DFT results

bilayer of α-In2Se3 (fourfold side up) on α-In2Se3 (fourfold side down) in AbBcA AcBbA stacking, under a vertical pressure of 0.5 GPa, sites lettered from the bottom, anions in capitals by optB86b-vdW (remark: not checked against measurements; a layer's own planes slip at some shifts, so it may keep its form only by symmetry; sensitive to the choice of valence shells) -> energy (enthalpy) relative to AbBcA BaCcB stacking 149.26 meV per unit cell, vdW gap d$_{vdW}$ (atomic plane to atomic plane) 3.662 Å